First-principles data

When CdI2-type hafnium ditelluride is calculated with r2SCAN+rVV10, the magnetic moment is 0.0 μB/atom.
When Cs15LiPd8I16Cl32 (space group Cm) is calculated with r2SCAN, harmonic, the lowest optical phonon at Γ (negative if imaginary) by r2SCAN is -47 cm⁻¹, the highest phonon at Γ without the LO shift by r2SCAN is 337 cm⁻¹, the most imaginary phonon (negative, or 0 if there is none) by r2SCAN is -47 cm⁻¹ and the top of the phonon spectrum by r2SCAN is 341 cm⁻¹.